First-principles data

We ran DFT-r2SCAN on delafossite YCuO2 [R-3m] (-2% biaxial strain in the (11-20) plane) and found that its low-frequency dielectric constant is 10.1.

When FeSb2 [I4/mcm] is calculated with PBEsol+DMFT, the long-time d-shell moment in the paramagnet (maximum over sites) is 1.885 μ_B, the largest unscreened (instantaneous) d-shell local moment is 2.359 μ_B and the ratio of the quasiparticle effective mass to the band mass is 4.571.

When Ti2Al [P63/mmc] is calculated with DFT-PBEsol, the average volume per atom is 16.1 Å^3/atom.

When In3As2N [No. 119] is calculated with DFT-PBEsol, the stiffness matrix element C44 is 33.76 GPa, the Voigt-Reuss-Hill Poisson ratio ν_VRH is 0.332, the empirically estimated Vickers hardness is 4.119 GPa, the longitudinal sound velocity vl (polycrystalline) is 4.235 km s⁻¹, the polycrystalline shear wave velocity is 2.124 km s⁻¹ and the Debye temperature from elastic constants is 248.4 K.

We ran vdW-DF3-opt1 on the Pd-Ag compound PdAg [No. 51] and found that its average volume per atom is 15.8 Å^3/atom.

When TiCrN2 [P4/mmm] is calculated with DFT-r2SCAN, the average volume per atom is 9.2 Å^3/atom.

When the Ag-Pt compound Ag3Pt5 [No. 38] is calculated with r2SCAN-L, the average volume per atom is 16.4 Å^3/atom.

We ran r2SCAN+rVV10 on the Mn-Au-Ga compound MnAu2Ga [No. 225] (+1.2% strain applied along the [110] axis) and found that its average volume per atom is 16.2 Å^3/atom.

We ran DFT-r2SCAN on CaCo2O6 [P-31m] (+0.75% uniaxial strain along [11-20]) and found that its lattice parameter c is 5.018 angstrom, its theoretical density is 4.181 g cm⁻³ and its mean transverse normal strain is -0.283 %.

When Rb2MgGeTe4 [No. 121] (+0.8% (100) biaxial strain) is calculated with B3LYP, the calculated VBM–CBM gap is 1.99 eV.

When Hf3CO2 [No. 71] (+2% biaxial strain parallel to (001), zero out-of-plane strain) is calculated with DFT-r2SCAN (remark: without LO-TO splitting), the highest optical phonon frequency at Γ is 682 cm⁻¹.

When the calcium lutetium tungsten oxide Ca2LuWO6 [No. 12] is calculated with PET-OMAD-S (machine-learned potential), the min. optical phonon freq. at Γ (imag. as negative) is 89.27 cm⁻¹.

We ran r2SCAN+SOC on the niobium chromium carbide Nb3CrC4 [No. 221] and found that its density of states within about 0.2 eV of the Fermi energy is 0.305 states/eV per atom, its maximum site-projected spin moment is 2.521 μ_B and its max. abs. orbital moment on a single atom is 0.013 μ_B.

When Co2B [I4/mcm] (+1.6% biaxial strain in the (001) plane) is calculated with MACE-MPA-0 (machine-learned potential), the E(ε) − E(0) is 5.797 meV per atom and the ⟨σ∥⟩ (tension positive) is 6.519 GPa.

When the scandium gold telluride ScAuTe2 [No. 166] is calculated with DFT (LDA) (remark: doubtful: it includes the strain energy of another functional's geometry), the formation enthalpy is -0.59 eV atom⁻¹.

When the zirconium nickel silicide Zr2Ni2Si [No. 71] is calculated with DFT-r2SCAN, the theoretical density is 7.052 g cm⁻³, the average nearest-neighbor distance is 2.484 angstrom, the cell length a is 3.846 angstrom, the unit-cell parameter b is 5.003 angstrom, the lattice parameter c is 8.027 angstrom and the avg. NN distance at the Zr site (15 neighbors) is 2.995 angstrom.

We ran DFT-HSE06 on Sc2GeS [No. 166] and found that its density of states within about 0.2 eV of the Fermi energy is 0.164 states/eV per atom, its mean Fermi velocity ⟨vF⟩ is 6.261 10⁵ m/s, its isotropic shear modulus μ (Hill approximation) is 51.57 GPa, its Young's modulus (Voigt–Reuss–Hill average) is 128.4 GPa, its stiffness matrix element C11 is 137.6 GPa and its stiffness matrix element C12 is 52.86 GPa.

When the nickel zinc silicide NiZnSi [No. 47] is calculated with DFT-PBEsol, the min. optical phonon freq. at Γ (imag. as negative) is 81.85 cm⁻¹.

When the Ir-Co-Cu-Al compound Ir2CoCuAl4 [No. 21] is calculated with PET-OMat-S (machine-learned potential), the average volume per atom is 13.5 Å^3/atom.

When MgSc2Hf [P4/mmm] is calculated with DFT-HSE06 (remark: without LO-TO splitting), the highest optical phonon frequency at Γ is 246 cm⁻¹.

We ran vdW-DF-cx on RuIr3 [Pm-3m] and found that its formation enthalpy is -0.03 eV atom⁻¹.

When Y3Se2SF3 [R32] is calculated with DFT-PBEsol, the mh* (harmonic average over directions) is 0.491 m0, the isotropic shear modulus μ (Hill approximation) is 49.78 GPa, the Young's modulus (Voigt–Reuss–Hill average) is 128.7 GPa, the ω_max(Γ) of the simulation cell is 365.8 cm⁻¹, the mixing enthalpy with respect to P-6m2 YSeF and P-6m2 YSF is 6.709 meV per atom and the Voigt-Reuss-Hill Poisson ratio ν_VRH is 0.292.

We ran PET-OMat-S (machine-learned potential) on the cadmium manganese sulfide Cd2MnS3 [No. 186] (+3% (11-20) biaxial strain) (remark: not the ground state) and found that its min. optical phonon freq. at Γ (imag. as negative) is 26.14 cm⁻¹.

We ran CHGNet 0.3.0 (machine-learned potential) on Ca2Pt5AuAl4 [Cmmm] and found that its average volume per atom is 18.4 Å^3/atom.

When the Nb-Ru-Cu-Al compound NbRuCuAl [No. 216] is calculated with DFT-r2SCAN, the formation enthalpy is -0.36 eV atom⁻¹.

We ran DFT-HSE06 on IrGe2 [Fm-3m] and found that its min. optical phonon freq. at Γ (imag. as negative) is 169.3 cm⁻¹.

When the Rh-Ni compound Rh5Ni [No. 123] is calculated with DFT-r2SCAN, the min. optical phonon freq. at Γ (imag. as negative) is 98.40 cm⁻¹.

We ran MS2 on the tantalum nickel arsenide TaNiAs [No. 189] and found that its density of states within about 0.2 eV of the Fermi energy is 0.516 states/eV per atom.

When chromium silicon telluride [No. 148] (+1.6% strain applied along the [1-100] axis) is calculated with r2SCAN+D3(BJ), the min. optical phonon freq. at Γ (imag. as negative) is 79.74 cm⁻¹.

When FrRuCl2F4 [No. 2] is calculated with DFT-r2SCAN (remark: not the ground state), the incompressibility is 12 GPa.

We ran MACE-MPA-0 (machine-learned potential) on Nb3Ni2 [I4/mmm] and found that its formation enthalpy is -0.15 eV atom⁻¹.

When the cesium molybdenum fluoride Cs2MoF5 [No. 123] (+0.75% (001) biaxial strain) is calculated with r2SCANh (remark: not the ground state), the calculated VBM–CBM gap is 3.06 eV.